First-principles data

Q: What does HSE06 (relaxed in HSE06) give for the O2 interstitial in amorphous In-Zn oxide with a cation ratio of In:Zn = 2:1 (remark: a learned potential made the glass; not checked against measurements, and a related check on crystals missed)?
A: The standard deviation over sites beside voids of the effective correlation energy U is 0.47 eV.